First-principles data

NbS in P-6m2, +2.25% biaxial strain in the (0001) plane, other dimensions held by optB88-vdW -> density of states within about 0.2 eV of the Fermi level 0.705 states/eV per atom, mean Fermi velocity 5.054 10⁵ m/s, energy relative to the unstrained cell 18.54 meV/atom, mean in-plane stress, positive in tension 7.607 GPa
Ta4RuCo4Ni in P4/mmm by LDA -> density of states within about 0.2 eV of the Fermi level 1.215 states/eV per atom, spin polarisation near the Fermi level 0.49 %, largest spin moment on one atom 0.446 μB
Ru4PdGa5 in P4/mmm by r2SCAN+SOC -> density of states within about 0.2 eV of the Fermi level 0.626 states/eV per atom
Cr2FeGaN in P4/mmm, +1.2% biaxial strain in the (001) plane by LDA -> density of states within about 0.2 eV of the Fermi level 0.891 states/eV per atom, spin polarisation near the Fermi level -5.74 %, largest spin moment on one atom 0.977 μB, magnetocrystalline anisotropy (positive for an easy axis) 0.002 meV/atom, magnetocrystalline anisotropy per volume (positive for an easy axis) 0.025 MJ/m³, orbital moment of the most magnetic element 0.062 μB
Fe7RhNi2 in P3m1 by v2-sregTM (remark: doubtful) -> density of states within about 0.2 eV of the Fermi level 1.065 states/eV per atom, spin polarisation near the Fermi level -12.89 %, largest spin moment on one atom 2.528 μB
Co4Ga3Sn in R-3m by r2SCAN -> density of states within about 0.2 eV of the Fermi level 0.379 states/eV per atom, spin polarisation near the Fermi level 20.74 %, shear modulus (Hill average) 69.34 GPa, Young's modulus (Hill average) 183.2 GPa, elastic constant C11 283.6 GPa, elastic constant C12 121.6 GPa
PtSn4 in Ccce, +1.5% shear strain between [010] and [001] by LDA -> density of states within about 0.2 eV of the Fermi level 0.327 states/eV per atom
SrCaCo4C4 in I422 by r2SCAN -> density of states within about 0.2 eV of the Fermi level 0.518 states/eV per atom
Zr5Te4 in I4/m, under biaxial strain of -1.5% in the (001) plane by r2SCAN -> density of states within about 0.2 eV of the Fermi level 0.551 states/eV per atom, energy relative to the unstrained cell 4.968 meV/atom, mean in-plane stress, positive in tension -2.151 GPa
Cu7Fe in Fm-3m by LDA (VWN) (remark: not the ground state) -> density of states within about 0.2 eV of the Fermi level 0.927 states/eV per atom, spin polarisation near the Fermi level -72.12 %, largest spin moment on one atom 2.331 μB
Ti5WRu4 in P4/mmm, at the lattice parameters of V5WRu4 by r2SCAN+SOC -> density of states within about 0.2 eV of the Fermi level 0.438 states/eV per atom
Hf3MoC3N in Amm2 by AM05 -> density of states within about 0.2 eV of the Fermi level 0.339 states/eV per atom
Ti4O5 in I4/m by BLYP -> density of states within about 0.2 eV of the Fermi level 0.454 states/eV per atom
Be2SnPbAs4 in I-4, at 4 GPa by PBEsol -> density of states within about 0.2 eV of the Fermi level 0.032 states/eV per atom
YTe in P-6m2 by PBEsol+SOC -> density of states within about 0.2 eV of the Fermi level 1.355 states/eV per atom, mean Fermi velocity 2.675 10⁵ m/s
MnRuCl6 in C2/m by rev-vdW-DF2 -> density of states within about 0.2 eV of the Fermi level 0.679 states/eV per atom, spin polarisation near the Fermi level -22.83 %, largest spin moment on one atom 3.823 μB